Computed values

DFT (PBEsol) run on NaI (Fm-3m), (110) surface, 11.3 Å film finished: surface energy σ = 0.23 J/m2
DFT (PBE) run on Al2 Nb1 Ru4 Ti1 (R-3m, #166) finished: minimum optical phonon frequency ω_min at the Γ point (imaginary modes negative) = 140.1 cm⁻¹
DFT (PBEsol) run on As2 B1 Ga1 (R3m, #160) finished: unit cell dimension a = 3.691 Å, length of lattice vector c = 18.48 Å
DFT (PBE) run on Cu1 O2 Sr1 (Cmcm, #63), phosphorus substitutional on oxygen (P_{O}) (3-fold site), 6.25% P doping finished: near-Fermi-level density of states (DOS, window half-width ≈ 0.4 eV) = 0.239 states/eV per atom
PBE+D3 run on Ga1 In1 S1 Se1, 2D sheet (remark: doubtful) finished: EA = 4.53 eV
DFT-LDA run on C1 In2 N1 Ti4 (P-3m1, #164), neutral vacant titanium site (Va_{Ti}) (next to 3 C), supercell of 32 atoms finished: near-Fermi-level density of states (DOS, window half-width ≈ 0.4 eV) = 0.540 states/eV per atom
PBE+D3(BJ) run on HfPt2S6 (P-31m) finished: enthalpy of formation = -0.78 eV/atom
PET-OMat-S+D3(BJ) (machine-learned potential) run on BiSb3Te6 (Pm) finished: bulk modulus K = 30 GPa [experiment: Bi0.5Sb1.5Te3 (alloy, R-3m): bulk modulus 43.7 GPa (initial sample before powdering, 4 mass% excess Te, ultrasonic)]
LAK run on Al5 N6 Sc1(010) surface (C2/m, #12), 13.2-Å-thick slab finished: EA = 3.47 eV
DFT (PBE) run on C3 Hf4 N1(11-20) surface (R-3m, #166), 6.6-Å-thick slab finished: ⟨d_NN⟩ = 2.139 Å, height difference between the highest and lowest nuclei in the film = 4.758 Å, shortest interatomic distance d_min = 2.108 Å
DFT (PBEsol) run on barium disulfide (BaS2) (Cmcm, #63), (001) surface, 9.0-Å-thick slab finished: surface energy σ = 0.38 J/m2
DFT (PBEsol) run on N2 W1 Zr1 (P-6m2, #187), neutral vacant tungsten site (Va_{W}), vs. pure elements, 32 atoms/cell finished: energy of formation = -1.03 eV